Calculated properties

formula, symmetry, system, functional, remark, result
Li2Sn2Se3, P-1, "Na substituting for Li, 1 in 10", DFT-PBEsol, -, lattice parameter along the a axis 4.279 Å; cell parameter along the b axis 6.671 Å; unit-cell edge length c 7.011 Å; mean distance between the dopant and its 6 nearest neighbours 2.819 Å; change in average atomic volume 2.986 %
Cd2K2SSeTe, Cm, -, DFT-PBEsol, -, CBM effective mass 0.19 m0
AgCuInMg, F-43m, -, DFT-HSE06, -, DOS near E_F (about ±0.4 eV) 0.182 states/eV per atom
Ga4MgV2, I4/mmm, "Mo on the vanadium site, 1 in 8", DFT-PBEsol, doubtful, electron spin polarization in an energy window around E_F 2.45 %; net spin magnetization integrated over the cell 0.246 μB; maximum site-projected spin moment 0.913 μB
MoIr2Al, P4/mmm, "(110) surface, 6.0 Å film", DFT-PBEsol, -, DOS near E_F (about ±0.2 eV) 0.962 states/eV per atom
C2InSiTi4, P-6m2, "B on the C site, 1 in 8", DFT-r2SCAN, -, substitutional energy 1.3 eV
Ba3MoO6, C2/m, -, MS0, -, calculated maximum gap around the Fermi energy 2.372 eV; calculated HOMO-LUMO gap 2.372 eV
Nb2O8Sr3, R-3m, -, HSEsol, -, calculated energy gap 5.7 eV
Au8Ba15Ca8Zr, I4mm, -, DFT-r2SCAN, -, DOS near E_F (about ±0.4 eV) 0.979 states/eV per atom
CoIrTe2Y7, Cm, -, DFT-PBEsol, -, E_form -0.8 eV/atom
Ca3Cu2O4Br2, I4/mmm, -, HSE06+D3(BJ), -, DOS near E_F (about ±0.4 eV) 0.104 states/eV per atom
In6Pd5, C2/m, -, DFT-PBEsol, -, DOS near E_F (about ±0.4 eV) 0.349 states/eV per atom
SrCuIn3, I4mm, "Zn substituting for Cu, 1 in 5", DFT-HSE06, -, DOS near E_F (about ±0.4 eV) 0.335 states/eV per atom
Ba2ZnNAs, P21/m, -, DFT-HSE06, -, calculated maximum gap around the Fermi energy 1.339 eV; calculated HOMO-LUMO gap 1.339 eV
ordered Mg0.25Cd0.25Hg0.5Te(11-20) surface, R3m, 6.9 Å film, WC, -, calculated energy gap 1.5 eV
TiNbC2, P4/mmm, "(110) surface, 6.6 Å film", PET-MAD-S 1.6 (machine-learned potential), -, surface energy per unit area 1.7 J/m²
Ca5MgS2Te4, C2/m, -, PBE0, -, calculated energy gap 3.2 eV
MgHg2Te3, Imm2, "(010) surface, 6.9 Å film", DFT-HSE06, -, CBM depth below vacuum 3.9 eV
Ru3Sb2Ti2, R3m, -, DFT-r2SCAN, -, lattice parameter along the a axis 4.375 Å; unit-cell edge length c 21.27 Å; ρ 9.077 g/cm3; mean nearest-neighbour distance 2.642 Å; shortest interatomic distance 2.618 Å
SrCuMnTe3, P21/m, "(010) surface, 8.3 Å film", DFT (LDA), -, net magnetization 0.7 Bohr magnetons per atom
Cd2Nb2O7, C2/m, -, SOGGA11-X, -, lowest photon energy hν with α ≥ 10 μm⁻¹ 7.133 eV; R(589 nm) 8.309 %; index of refraction at 589 nm 1.810; extinction coefficient k at 589 nm 0.000; index of refraction at 193 nm 2.153; extinction coefficient k at 193 nm 0.000
IrScSn(10-10) surface, P-62m, 6.5 Å film, DFT-r2SCAN, -, work function φ 3.9 eV
CoPtW2(100) surface, I4/mmm, 3.8 Å film, DFT-r2SCAN, -, DOS near E_F (about ±0.2 eV) 0.980 states/eV per atom
Ag2Au7(0001) surface, P-31m, 14.2 Å film, DFT-r2SCAN, -, DOS near E_F (about ±0.2 eV) 0.272 states/eV per atom